Computed values

compound & theory & reactant Sn-I distance to the leaving group [Å] & summed Wiberg-Mayer bond order to the departing ligand & reciprocal of the compliance constant of the bond that breaks [N/m] & Bader charge of the leaving ligand in the reactant [e] & non-ZPE-corrected dissociation energy to fragments in their unrelaxed geometries [kJ/mol] \\
\hline
gas-phase reaction SnHI3 → SnHI2 + I & PBE0-D3(BJ) & 2.668 & 0.94 & 158 & -0.36 & 274 \\